Computed values

| crystal | space group | system | method | remark | defect formation energy [eV] |
|---|---|---|---|---|---|
| rhombohedral ordered Si0.5Ge0.5 | R-3m | neutral Si antisite on the Ge site (Si_{Ge}), 64-atom cell, Si-rich | DFT-PBE | doubtful: it includes the strain energy of another functional's geometry | -0.01 |
| trigonal BeGeAs2 | P3m1 | neutral As antisite on the Ge site (As_{Ge}), 36-atom cell, from the pure elements | PET-OMat-S (machine-learned potential) | - | 0.76 |
| trigonal CdZn5S6 | P3m1 | neutral Zn vacancy (V_{Zn}) (site 3 of 5), 36-atom cell, from the pure elements | DFT-PBE | doubtful: it includes the strain energy of another functional's geometry | 3.80 |
| trigonal Bi6TeSe5 | P3m1 | neutral Se vacancy (V_{Se}) (site 2 of 5), 36-atom cell, from the pure elements | DFT (LDA) | doubtful: it includes the strain energy of another functional's geometry | 1.98 |
| cubic aluminium antimonide | - | neutral Sb antisite on the Al site (Sb_{Al}), 32-atom cell, Sb-rich | SevenNet-l3i5 (machine-learned potential) | - | 1.10 |
| Hf2AlTiC4 | Pmmm | neutral Hf vacancy, 32-atom cell, from the pure elements | MS2 | doubtful: it includes the strain energy of another functional's geometry | 8.83 |
| monoclinic Ge3Bi2Te6 | Cm | neutral Te vacancy (V_{Te}) (site 2 of 6), 33-atom cell, from the pure elements | rVV10 | - | 1.96 |
| Cu2TlTe2 | I4/mmm | neutral Cu-on-Tl antisite, 25-atom cell, from the pure elements | DFT (LDA) | doubtful: it includes the strain energy of another functional's geometry | 1.56 |
| antiperovskite Y3TlC | - | neutral Y antisite on the Tl site (Y_{Tl}), 40-atom cell, from the pure elements | TPSS | doubtful: it includes the strain energy of another functional's geometry | 3.51 |
| trigonal ordered Mg0.5Zn0.5O | P3m1 | neutral O vacancy (V_{O}) (next to 1 Mg and 3 Zn), 32-atom cell, from the pure elements | PW91 | doubtful: it includes the strain energy of another functional's geometry | 4.49 |
| rhombohedral Lu2IrAgBi2 | R3m | neutral Lu antisite on the Ag site (Lu_{Ag}), 24-atom cell, from the pure elements | PET-OMat-S (machine-learned potential) | - | 2.21 |
| A15 Ti3Au | - | neutral Au vacancy (V_{Au}), 32-atom cell, Au-rich | DFT-r2SCAN | - | 4.55 |